Computed values

RuPSe (P21/c) was studied in DFT-r2SCAN (remark: without LO-TO splitting), where its ω_max(Γ) equals 382 cm-1.

B2 LuZn (Pm-3m) was studied in LDA+U, where its near-Fermi-level density of states (DOS, window half-width ≈ 0.4 eV) equals 0.799 states/eV per atom.

Within MACE-MPA-0 (machine-learned potential), Mg4InGaSb2N8 (Pm) is found to have an average volume per atom of 13.9 Å^3/atom.

Within DFT-PBEsol, Ag2AlIn (R3m) is found to have a near-Fermi-level density of states (DOS, window half-width ≈ 0.2 eV) of 0.305 states/eV per atom, a mean carrier speed at the Fermi energy of 11.80 10⁵ m/s, a Hill shear modulus of 21.62 GPa, a VRH Young's modulus of 59.45 GPa, an elastic constant C11 of 125.7 GPa and an elastic constant C12 of 66.00 GPa.

In2BNAs2 (Cm) was studied in DFT-r2SCAN, where its ρ equals 6.008 g/cm³, its average distance from each atom to its closest neighbor equals 1.971 Å, its cell parameter a equals 12.15 Å, its lattice parameter b equals 3.716 Å, its c-axis length equals 5.427 Å and its conventional unit-cell parameter β equals 114.2 deg.

GaAlAs2 (Pmm2) was studied in GFN1-xTB (tight binding), where its average volume per atom equals 22.8 Å^3/atom.

Within DFT-HSE06, Mo2WSi6 (C222) is found to have a calculated direct gap E_g,dir of 1.068 eV and a m_h* (harmonic average over directions) of 0.428 m0.

Within rev-vdW-DF2, ScBi5Ga2O2 (I4/mmm) (remark: doubtful: it includes the strain energy of another functional's geometry) is found to have a mixing energy relative to Sc3GaO and Bi3GaO in the Pm-3m structure of -68.57 meV per atom.

Within PET-OMat-S+D3(BJ) (machine-learned potential), aluminium niobate (I-4m2) is found to have a compression modulus of 173 GPa.

W2Nb (Cmcm) (+2.4% biaxial strain in the (100) plane) was studied in MS2, where its near-Fermi-level density of states (DOS, window half-width ≈ 0.2 eV) equals 0.460 states/eV per atom.

Within DFT-HSE06, GaAl2B2N5 (Imm2) is found to have a calculated direct gap E_g,dir of 4.147 eV.

Within DFT-r2SCAN, lead(IV) sulfide (I4/mcm) is found to have a cell parameter a of 6.153 Å, a c-axis length of 7.553 Å, a ρ of 6.303 g/cm³ and an average distance from each atom to its closest neighbor of 2.418 Å.